{"compound": "TcPt3O6", "space_group": "Cmmm", "system": "+1.5% biaxial strain in the (010) plane", "method": "PET-MAD-S 1.6 (machine-learned potential)", "remark": "doubtful: it relaxed to a cell whose proportions differ from the given one's by over 8%", "strain energy Es [meV/atom]": 5.650, "average of the two in-plane principal stresses (tension taken as positive) [GPa]": 5.329}
{"compound": "ordered In0.125Ga0.875Se0.625S0.375", "space_group": "P3m1, no. 156", "system": "-4.5% biaxial strain in the (0001) plane", "method": "rev-vdW-DF2", "strain energy Es [meV/atom]": 38.60, "average of the two in-plane principal stresses (tension taken as positive) [GPa]": -5.977}
{"compound": "CdSnO2", "space_group": "Pmn2_1, no. 31", "system": "+0.75% uniaxial strain along [010]", "method": "rev-vdW-DF2", "strain energy Es [meV/atom]": 0.023, "tension-positive uniaxial stress [GPa]": 0.276}
{"compound": "Bi3SbS2Te4", "space_group": "R3m", "system": "-2.4% biaxial strain in the (0001) plane", "method": "MACE-MPA-0+D3(BJ) (machine-learned potential)", "strain energy Es [meV/atom]": 7.015, "average of the two in-plane principal stresses (tension taken as positive) [GPa]": -1.570}
{"compound": "CuAu-ordered CuInS2", "space_group": "P-4m2", "system": "-1.6% biaxial strain in the (001) plane", "method": "DFT-PBEsol", "strain energy Es [meV/atom]": 2.771, "average of the two in-plane principal stresses (tension taken as positive) [GPa]": -1.293}
{"compound": "elpasolite Cs2NaYbCl6", "system": "+2.4% biaxial strain in the (001) plane", "method": "DFT-PBEsol", "remark": "doubtful: two programs disagree under PBEsol", "strain energy Es [meV/atom]": 4.178}
{"compound": "corundum-type In2O3", "system": "-3% uniaxial strain along [1-100]", "method": "PET-MAD-S 1.6+D3(BJ) (machine-learned potential)", "strain energy Es [meV/atom]": 7.414, "tension-positive uniaxial stress [GPa]": -6.179}
{"compound": "Ti2Ta2CoAl7", "space_group": "Imm2, no. 44", "system": "-1% biaxial strain in the (001) plane", "method": "PET-OMat-S (machine-learned potential)", "strain energy Es [meV/atom]": 2.083, "average of the two in-plane principal stresses (tension taken as positive) [GPa]": -2.228}
{"compound": "ordered PbSe0.5S0.5", "space_group": "P4/mmm, no. 123", "system": "+1.5% biaxial strain in the (001) plane", "method": "TPSS", "strain energy Es [meV/atom]": 5.326, "average of the two in-plane principal stresses (tension taken as positive) [GPa]": 1.946}
{"compound": "Ga3Al3Sb2PAs3", "space_group": "Cm", "system": "+1.5% uniaxial strain along [100]", "method": "PET-MAD-S 1.6+D3(BJ) (machine-learned potential)", "strain energy Es [meV/atom]": 1.598, "tension-positive uniaxial stress [GPa]": 1.462}
{"compound": "HP-clinoenstatite MgSiO3", "system": "+5.4% shear strain between [001] and [010]", "method": "DFT-PBEsol", "strain energy Es [meV/atom]": 8.519, "τ_shear [GPa]": 4.984}
{"compound": "ordered Zn0.875Hg0.125Se0.875Te0.125", "space_group": "P3m1, no. 156", "system": "-1% uniaxial strain along [0001]", "method": "DFT (r2SCAN)", "strain energy Es [meV/atom]": 0.840, "tension-positive uniaxial stress [GPa]": -1.025}
{"compound": "FeCo2Ga4", "space_group": "I4/mmm, no. 139", "system": "+1.2% biaxial strain in the (001) plane", "method": "PET-OMat-S (machine-learned potential)", "strain energy Es [meV/atom]": 2.366, "average of the two in-plane principal stresses (tension taken as positive) [GPa]": 2.381}
{"compound": "ordered RhIn0.25Al0.75", "space_group": "P4/mmm, no. 123", "system": "-3% biaxial strain in the (001) plane", "method": "PET-OMAD-S (machine-learned potential)", "strain energy Es [meV/atom]": 10.22, "average of the two in-plane principal stresses (tension taken as positive) [GPa]": -3.955}
{"compound": "CaSiP2O8", "space_group": "C2/c, no. 15", "system": "-3.6% uniaxial strain along [001], other dimensions held", "method": "PET-OMat-S (machine-learned potential)", "strain energy Es [meV/atom]": 8.062, "tension-positive uniaxial stress [GPa]": -6.435}
{"compound": "CsLaSn2O6", "space_group": "P4/mmm, no. 123", "system": "-1% uniaxial strain along [001]", "method": "DFT (r2SCAN)", "strain energy Es [meV/atom]": 1.367, "tension-positive uniaxial stress [GPa]": -2.808}
{"compound": "ordered Al2Sn0.5Ge0.5Te", "space_group": "I-4, no. 82", "system": "-1.2% uniaxial strain along [110]", "method": "MACE-MPA-0 (machine-learned potential)", "strain energy Es [meV/atom]": 0.753, "tension-positive uniaxial stress [GPa]": -0.699}
{"compound": "SnSb2O6", "space_group": "C2/c, no. 15", "system": "-1.6% biaxial strain in the (001) plane", "method": "MACE-MPA-0 (machine-learned potential)", "strain energy Es [meV/atom]": 3.836, "average of the two in-plane principal stresses (tension taken as positive) [GPa]": -2.869}
{"compound": "Ga7P4Sb3", "space_group": "R3m, no. 160", "system": "+1.5% biaxial strain in the (11-20) plane, other dimensions held", "method": "PET-OMat-S (machine-learned potential)", "strain energy Es [meV/atom]": 4.626, "average of the two in-plane principal stresses (tension taken as positive) [GPa]": 1.963}
{"compound": "MgY2Ni9", "space_group": "R3m, no. 160", "system": "-1.5% biaxial strain in the (10-10) plane", "method": "DFT (r2SCAN)", "remark": "doubtful", "strain energy Es [meV/atom]": 4.887, "average of the two in-plane principal stresses (tension taken as positive) [GPa]": -3.914}
{"compound": "C6N6O3", "space_group": "P2_1, no. 4", "system": "+0.75% biaxial strain in the (001) plane", "method": "rVV10", "strain energy Es [meV/atom]": 0.093, "average of the two in-plane principal stresses (tension taken as positive) [GPa]": 0.081}
{"compound": "SrHOF", "space_group": "P63mc", "system": "+4.5% shear strain between [1-100] and [11-20]", "method": "DFT-PBEsol", "strain energy Es [meV/atom]": 1.606, "τ_shear [GPa]": 0.864}
{"compound": "orthorhombic InVO4", "system": "+3% biaxial strain in the (001) plane, other dimensions held", "method": "PET-MAD-S 1.6 (machine-learned potential)", "strain energy Es [meV/atom]": 16.60, "average of the two in-plane principal stresses (tension taken as positive) [GPa]": 6.233}
{"compound": "InAlSe3", "space_group": "Cmc2_1, no. 36", "system": "+1.5% biaxial strain in the (010) plane", "method": "rev-vdW-DF2", "strain energy Es [meV/atom]": 3.547, "average of the two in-plane principal stresses (tension taken as positive) [GPa]": 1.460}
{"compound": "Mg7S2Se2Te3", "space_group": "R3m", "system": "-2.25% biaxial strain in the (11-20) plane, other dimensions held", "method": "DFT-PBEsol", "strain energy Es [meV/atom]": 9.275, "average of the two in-plane principal stresses (tension taken as positive) [GPa]": -2.424}
{"compound": "Nb3CoNi2Si3", "space_group": "P3m1", "system": "+1% biaxial strain in the (0001) plane, other dimensions held", "method": "DFT (r2SCAN)", "strain energy Es [meV/atom]": 3.298, "average of the two in-plane principal stresses (tension taken as positive) [GPa]": 3.823}
{"compound": "CaZnSiGeN4", "space_group": "I-4", "system": "-1% biaxial strain in the (001) plane", "method": "PET-OMAD-S+D3(BJ) (machine-learned potential)", "strain energy Es [meV/atom]": 0.688, "average of the two in-plane principal stresses (tension taken as positive) [GPa]": -0.962}
{"compound": "ordered In0.25Ga0.75Sb0.75As0.25", "space_group": "R3m, no. 160", "system": "-3% uniaxial strain along [11-20], other dimensions held", "method": "vdW-DF2", "strain energy Es [meV/atom]": 6.596, "tension-positive uniaxial stress [GPa]": -2.148}
{"compound": "Co4AgRu5", "space_group": "P4/mmm, no. 123", "system": "+1% uniaxial strain along [100]", "method": "SevenNet-0 (machine-learned potential)", "strain energy Es [meV/atom]": 0.486, "tension-positive uniaxial stress [GPa]": 1.206}
{"compound": "C4H4GaI3N2", "space_group": "P-1, no. 2", "system": "-1.2% biaxial strain in the (010) plane", "method": "rVV10", "strain energy Es [meV/atom]": 0.471, "average of the two in-plane principal stresses (tension taken as positive) [GPa]": -0.343}
{"compound": "Ir3Si", "space_group": "I4/mcm, no. 140", "system": "-2% biaxial strain in the (110) plane", "method": "DFT-PBEsol", "strain energy Es [meV/atom]": 20.88, "average of the two in-plane principal stresses (tension taken as positive) [GPa]": -12.19}
{"compound": "ordered Hg0.25Zn0.75S0.75Te0.25", "space_group": "R3m, no. 160", "system": "-0.8% biaxial strain in the (0001) plane", "method": "DFT-PBEsol", "strain energy Es [meV/atom]": 1.127, "average of the two in-plane principal stresses (tension taken as positive) [GPa]": -0.917}